Computed values

oxygen diffusion along the Σ9 (221)[1-10] symmetric tilt grain boundary in bcc Mo | PBEsol (remark: the same calculation in r2SCAN missed its lab check; the path in the bulk is nearly flat, and its top is unsure) | activation energy in the easiest direction minus the bulk value 1.40 eV | segregation-corrected activation energy difference, Qgb + E_seg − Q_bulk (easiest direction) -1.40 eV
reaction Rh(acac)(CO)2* + O* → Rh(CH3C(O)CHC(CH2)O)(CO)2* + OH* on Rh(211) precovered with 7.9 O per nm², 1.78 nm² cell, acac: acetylacetonate | rev-vdW-DF2 (remark: this method missed its lab check on clean surfaces' barriers; the barrier may be too high, as the path starts above the reactants' lowest state; the layer rearranges into a higher form than its reference, and a lower one may exist; it binds differently on the clean surface; the clean surface's cell may differ in width) | ETS(covered) − ETS(clean), both relative to the gas phase 3.49 eV
amorphous In-Ga mixed oxide with a molar In-to-Ga ratio of 1:1, O atom (bonded to 3 In; 2.80 Å from the defect) at an O vacancy (charge +2; the missing O was bonded to 1 In and 2 Ga; nearest metals In at 2.4 Å, Ga at 2.9 Å, In at 3.3 Å, Ga at 3.4 Å and Ga at 3.5 Å) | HSE06 on r²SCAN geometries (remark: such values missed their lab check; a learned potential made the glass; includes a lasting rearrangement of the glass) | ¹⁷O QCC (C_Q) 6.32 MHz
cubic CaF2, rhenium dopant on a calcium site | G0W0@r²SCAN + r²SCAN relaxation energies (remark: spin-orbit coupling matters here, and is left out; less sure for a partly filled d or f shell; the host's gap may be too narrow; not converged with the cell's size; not checked against measurements) | E(2+/+) - E_VBM 5.93 eV
MoS2 multilayer of 6 layers in the AbA BcB AbA CaC AbA BcB stacking order, site letters run upward through the stack, cations lowercase and anions uppercase | rev-vdW-DF2 (remark: not checked against measurements) | Δz between the facing atomic planes of layers 1 and 2 (bottom layer = 1) 3.016 Å | Δz between the facing atomic planes of layers 2 and 3 (bottom layer = 1) 3.014 Å | Δz between the facing atomic planes of layers 3 and 4 (bottom layer = 1) 3.015 Å | Δz between the facing atomic planes of layers 4 and 5 (bottom layer = 1) 3.015 Å | Δz between the facing atomic planes of layers 5 and 6 (bottom layer = 1) 3.016 Å
hydroxylated β-Ga2O3(010), with 5.8 terminal OH and 5.8 bridging OH per nm², surface O atom (bonded to 2 Ga, and to Zr of the adsorbate; 1.7 Å below the adsorbate-free surface's top heavy atom) beside the adsorbed product of the step O-H* + ZrCl4 → O-ZrCl3* + HCl, coverage 0.73 per nm² | HSE06 ΔSCF on r²SCAN+rVV10 geometries (remark: its lab check passed, but had no case like this; the product may have lower forms) | O 1s core ionization energy (relative to the vacuum level of the surface with no adsorbate, calibrated using one experimental peak) 535.84 eV | O 1s BE shift from the substrate signal 0.09 eV
baddeleyite (ZrO2), pair made of a gallium dopant on a zirconium site and an oxygen-site vacancy, lowest formation energy configuration for each q | r2SCAN (remark: one charge would lose its carrier to a band; not checked against measurements) | E(2+/+) - E_VBM -0.14 eV | dε(+2/+1)/dP, referenced to the VBM 2 meV/GPa | pressure coefficient of the depth of the (+2/+1) charge transition level below the conduction band edge -2 meV/GPa
Si-H bond cleavage in SiH(SiH3)2-H (Si cluster model) by aqueous HF, explicit solvation by 6 further H2O, 1 mol dm⁻³ etchant, by an associative mechanism | ωB97M-V/SMD//B3LYP-D4 (remark: this method missed its lab check; the change with temperature is unreliable) | Gibbs free energy barrier at 80 °C (largest rise from the reactants or any preceding minimum) 93.4 kJ/mol | log10 k (Eyring, per bond, k in s⁻¹, 80 °C, 1 M etchant) -1.0
amorphous In-Zn mixed oxide with a molar In-to-Zn ratio of 1:5, Zn atom (bonded to 4 O at 1.97 to 2.06 Å), no defects, quench #5 | LAK on r²SCAN geometries (remark: such values missed their lab check; a learned potential made the glass) | C_Q(⁶⁷Zn) -7.8 MHz
Mg at the (11-22)[1-100] symmetric tilt grain boundary in hcp Ru, most stable site, one solute atom per 0.95 nm² | r2SCAN | minimum Mg-Ru distance from the solute 2.66 Å | net atomic charge of the Mg solute (Bader) 1.59 e | Voronoi atomic volume of segregated Mg 14.9 Å^3
Al substituting for Si at the Σ9 (221)[1-10] symmetric tilt grain boundary in fluorite CoSi2, 2.36 solute atoms per nm² | PBEsol + Landauer transport (remark: the same calculation in r2SCAN missed its lab check on pure metals' clean boundaries; may not be converged) | added area-specific resistance vs. the undoped boundary -0.21 fΩ m² | Sharvin-corrected specific resistance 1.68 fΩ m² | ⟨R⟩, average electron reflection probability 58.0 % | areal Landauer conductance 0.3443 ×10¹⁵ S/m²
gaseous PS2, name: phosphorus disulfide | binary-encounter-Bethe (BEB) theory on G0W0 levels//ωB97X-D3(BJ) (remark: not checked against measurements) | electron energy E_max at peak ionization cross section 59 eV
bare Ag(111) surface, ordered monolayer of the phosphonic acid C12H24F3O3P (R-PO(OH)2 → RPO3H* + ½ H2, R = 12,12,12-trifluorododecyl), molecules packed at 4.63 per nm², 1 to a cell | rev-vdW-DF2 | gauche defect count of the molecular tails 0 per cell | average number of bonds anchoring the adsorbate to the surface 3 per molecule | average length of the bonds between the molecule's oxygen and surface silver 2.40 Å
SiMe4 adsorbed on Si0.5Ge0.5(100), with OH on each dimer's Si and H on its Ge, on alternate sides of the row, coverage 0.82 per nm², intact | RPBE-D3//r²SCAN+rVV10 (remark: not checked against measurements; one random arrangement of the alloy) | E_ads (negative for stable adsorption) -0.43 eV
outdiffusion of sulfur at the PtSi(011) surface with Si termination, b < a < c setting, S coverage 1.3 nm⁻², lowest-energy site ≤ 2.37 Å deep → lowest-energy surface site | rev-vdW-DF2 (remark: not checked against measurements; a host atom moved far off its site; metastable, as a structure with a displaced host atom lies lower; the saddle leads to a state with a displaced host atom) | ZPE-uncorrected overall barrier 0.06 eV | ΔE_ZPE (transition state minus initial state) -0.02 eV | preexponential factor A at 300 °C 7.7e+12 s⁻¹
amorphous Ga-Zn mixed oxide with a molar Ga-to-Zn ratio of 2:1, O atom (neighbours Ga at 1.86 Å (which has 4 O), Ga at 1.89 Å (4 O), Ga at 1.95 Å (3 O); 3.18 Å from the defect) at an O vacancy (charge 0; the missing O was bonded to 2 Ga and 1 Zn; nearest metals Zn at 1.6 Å, Ga at 1.7 Å, Ga at 2.4 Å, Ga at 3.1 Å and Ga at 3.2 Å), 1 eV broadening, energies calibrated against the measured ZnO peak | LAK with a full core hole on r²SCAN geometries (remark: not checked against measurements; a learned potential made the glass) | O K-edge absorption cross section at the 1st of 2 peaks 1.19 Mb | oxygen K-edge photoabsorption cross section at peak 2 of 2 0.35 Mb
the gas-phase dissociative electron attachment e⁻ + GaMe2(iPr-amd) → GaMe2 + iPr-amd⁻, iPr-amd: N,N'-diisopropylacetamidinato | PBE0-D3(BJ)//ωB97X-D3(BJ) (remark: not checked against measurements) | reaction threshold energy from thermochemistry at 0 K 2.39 eV
Pca2₁ Hf0.5Zr0.5O2 with an uncompensated oxygen-vacancy concentration of 1.56% of the O sublattice, (111) film, 0% biaxial strain, one Hf16Zr16O63 SQS, lowest-barrier unconstrained switching path found, 32 f.u. | HSE06 on r²SCAN+rVV10 geometries | calculated electronic band gap (at the transition state) 2.3 eV
the aqueous cleavage of the Si-N bond of SiF3-N(CH3)2 (a cluster model of SiCN) by water (helped by H3PO4), 3 further explicit waters, etchant at 1 mol/L, associative path | ωB97M-V/SMD//B3LYP-D4 (remark: this method missed its lab check; no saddle was found, so a constrained structure stands in for it) | electronic energy of TS4 (Si–N bond cleavage) relative to the separated reactants -60.6 kJ/mol
rhombohedral LaAlO3 (R-3c), vacancy of Al next to a vacancy of O, charge -3 | r2SCAN (remark: such values missed their lab check) | initial-state chemical shift of the O 1s binding energy with respect to the defect-free host, averaged over 4 atoms located 2.2 Å from the center of the defect -0.97 eV | initial-state O 1s BE shift vs. pristine bulk (one atom, 3.0 Å from defect center) -0.95 eV | initial-state chemical shift of the O 1s binding energy with respect to the defect-free host, averaged over 2 atoms located 3.4 Å from the center of the defect -0.18 eV | initial-state chemical shift of the O 1s binding energy with respect to the defect-free host, averaged over 2 atoms located 3.5 Å from the center of the defect -0.11 eV
anatase TiO2, vanadium dopant on a titanium site, spin magnetic moments of 0 and 1 μB in charge states +1 and 0, respectively | HSE06 | mass-weighted displacement ΔQ between charge states +1 and 0 2.07 amu^½ Å | largest single-atom relaxation between charge states +1 and 0 0.16 Å
c-In2O3, pair made of a gallium dopant on an indium site and a gallium dopant on an indium site, lowest formation energy configuration for each q | DD-r²SCAN (remark: the supercell may bias an open shell's anisotropy; not checked against measurements) | min. slope of formation energy vs. (001) biaxial tensile strain across orientational variants of the defect, q = +1, EF = VBM 137 meV/% | upper bound over defect orientations of the formation energy change per unit tensile biaxial strain in the (001) plane, charge +1, Fermi level at VBM 187 meV/% | dE_f/dε for uniaxial stress ∥ [110] (ε > 0 in tension, q = +1, EF = E_VBM, min. over orientations) 41 meV/% | formation energy change per unit tensile strain under [110] uniaxial stress, highest value over orientations, q = +1, EF at the valence band maximum 81 meV/%
SiO2(101) (α-cristobalite, 4.9 single silanols/nm²), band of the O-H stretch of OH bonded to Si (one mode per cell) at the reacting site after the step O-HfCl3* + H2 → O-HfHCl2* + HCl (earlier: HfCl4 binds at O-H and loses Cl as HCl), cell covering 1.6 square nanometres | PBEsol (remark: such values missed their lab check in r2SCAN+rVV10; the product may have lower forms) | harmonic frequency 3373 cm-1
amorphous In-Zn mixed oxide with a molar In-to-Zn ratio of 1:2, Zn atom (bonded to 3 O at 1.85 to 1.91 Å), no defects, quench #7 | r²SCAN with semicore states (remark: such values missed their lab check; a learned potential made the glass) | C_Q(⁶⁷Zn) 56.6 MHz